monoclinic KBaYSi₂O₇ (space group P2₁/c, no. 14), Ba antisite on the K site (Ba_K) | r2SCAN with HSE06 band edges (remark: further charges may be stable) | emission width at 300 K (hole capture at charge 0) 0.57 eV
zinc-blende Ge₀.₅Si₀.₅, Co at the Si position (Co_Si) | r2SCAN with HSE06 band edges | emission width at 300 K (electron capture at charge 0) 0.22 eV
tetragonal Zn₂TiO₄ (space group P4₃22, no. 95), Pr at the Zn position (Pr_Zn), 4c (0.25, 0.25, 0.62) | r2SCAN with HSE06 band edges (remark: further charges may be stable) | emission width at 300 K (hole capture at charge 0) 0.58 eV
tetragonal KNaSmTaO₅ (space group P4/nmm, no. 129), Ni at the Ta position (Ni_Ta) | r2SCAN with HSE06 band edges (remark: further charges may be stable) | emission width at 300 K (hole capture at charge -2) 0.65 eV
kesterite Cu₂ZnSnSe₄ (space group I-4, no. 82), Sn antisite on the Zn site (Sn_Zn) | r2SCAN with HSE06 band edges (remark: further charges may be stable) | emission width at 300 K (hole capture at charge +1) 0.25 eV
tetragonal ordered Sr₀.₅Ca₀.₅O (space group I4₁/amd, no. 141), vacant O site (Vac_O) | r2SCAN with HSE06 band edges (remark: further charges may be stable) | emission width at 300 K (electron capture at charge +2) 0.55 eV
B-Ta₂O₅, F at the O position (F_O), 8f site, fractional coordinates 0.11, 0.45, 0.97 | r2SCAN with HSE06 band edges (remark: further charges may be stable) | emission width at 300 K (hole capture at charge 0) 0.56 eV
triclinic DyPSe₃S (space group P-1, no. 2), vacant Se site (Vac_Se), 2i Wyckoff site with reduced coordinates (0.07, 0.04, 0.73) | r2SCAN+rVV10 with HSE06 band edges (remark: further charges may be stable) | emission width at 300 K (electron capture at charge +1) 0.41 eV
2H delafossite YCuO₂, vacant O site (Vac_O) | r2SCAN with HSE06 band edges (remark: further charges may be stable) | emission width at 300 K (electron capture at charge +1) 0.51 eV
orthorhombic MgZn₂S₃ (space group Imm2, no. 44), S antisite on the Zn site (S_Zn) | r2SCAN with HSE06 band edges | emission width at 300 K (hole capture at charge -1) 0.48 eV
Sr2P2S6 (space group P21/c), S vacancy, site 4e at 0.36 0.5 0.26 | r2SCAN with HSE06 band edges (remark: further charges may be stable) | emission width at 300 K (electron capture at charge +1) 0.53 eV
orthorhombic-I ZrO₂, Cl at the O position (Cl_O), 8c (0.13, 0.71, 0.37) | r2SCAN with HSE06 band edges (remark: further charges may be stable) | emission width at 300 K (hole capture at charge 0) 0.57 eV
3C-SiC, B at the C position (B_C) | HSE (remark: further charges may be stable) | emission width at 300 K (electron capture at charge 0) 0.46 eV
4H-GaSe, Br at the Se position (Br_Se), 2a site at (0, 0, 0.36) | r2SCAN+rVV10 with HSE06 band edges | emission width at 300 K (hole capture at charge 0) 0.45 eV
Ba2ZnMoO6 (space group Fm-3m), Mo on Zn's site | r2SCAN with HSE06 band edges | emission width at 300 K (hole capture at charge +1) 0.56 eV
alpha-Si₃N₄, vanadium at the Si position, 6c (0.08, 0.51, 0) | r2SCAN with HSE06 band edges | emission width at 300 K (electron capture at charge 0) 0.64 eV
monoclinic SiAs, vacant As site (Vac_As), 4i Wyckoff site with reduced coordinates (0.35, 0, 0.95) | r2SCAN+rVV10 with HSE06 band edges (remark: further charges may be stable) | emission width at 300 K (electron capture at charge 0) 0.23 eV
cubic Mg₆SnO₈ (space group Fm-3m, no. 225), vacant O site (Vac_O), 24e (0.24, 0, 0) | r2SCAN with HSE06 band edges (remark: further charges may be stable; The perfect crystal gains by a distortion that a defect or a carrier set off in another calculation, so it is probably unstable at 0 K, and these numbers are for the undistorted form) | emission width at 300 K (hole capture at charge 0) 0.68 eV
monoclinic ordered Ga₀.₂₅Al₀.₇₅N (space group Pm, no. 6), Ho at the Ga position (Ho_Ga) | r2SCAN with HSE06 band edges | emission width at 300 K (electron capture at charge +1) 0.50 eV
Zn3Mo2O9 (space group P21/m), Cr on Zn's site, site 2a at 0 0 0 | r2SCAN with HSE06 band edges (remark: further charges may be stable) | emission width at 300 K (hole capture at charge 0) 0.51 eV
orthorhombic Si₂(CN₂)N₂ (space group Aea2, no. 41), Si antisite on the N site (Si_N), Wyckoff 8b, (x, y, z) = (0.03, 0.09, 0.06) | r2SCAN with HSE06 band edges (remark: further charges may be stable) | emission width at 300 K (electron capture at charge 0) 0.62 eV
cubic Sc₃Ga₅O₁₂ (space group Ia-3d, no. 230), Ga antisite on the Sc site (Ga_Sc) | r2SCAN with HSE06 band edges | emission width at 300 K (hole capture at charge -2) 0.69 eV
monoclinic Na₈Ga₂O₇ (space group P2₁/c, no. 14), N at the O position (N_O), 4e (0.4, 0.7, 0.72) | r2SCAN with HSE06 band edges | emission width at 300 K (hole capture at charge -1) 0.61 eV
triclinic CaZrGeO₅ (space group P-1, no. 2), N at the O position (N_O), 2i Wyckoff site with reduced coordinates (0.31, 0.89, 0.63) | r2SCAN with HSE06 band edges (remark: further charges may be stable) | emission width at 300 K (electron capture at charge 0) 0.76 eV